Simulation summary

When Ti6CN5 (C2/m) is calculated with r²SCAN, the transition temperature Tc calculated with μ* set to 0.10 is 5.6 K and the transition temperature Tc calculated with μ* set to 0.16 is 1.8 K.